| Compound | Space group | Case | Method | Remark | Result |
|---|---|---|---|---|---|
| MoSTe | P-3m1 | - | DFT (r2SCAN) | doubtful: the gap is so narrow that the bands may be crossed or inverted | calculated smallest direct gap 1.481 eV |
| Ga4N6ScY | Cm | carbon replacing nitrogen (C_N) (site 3 of 4), 8.33% C doping | DFT (PBE) | - | lattice constant a 5.879 Å; lattice constant b 10.28 Å; lattice constant c 5.257 Å; mean distance from the doped site to its 4 nearest neighbours 2.199 Å; change in volume per atom 0.936 % |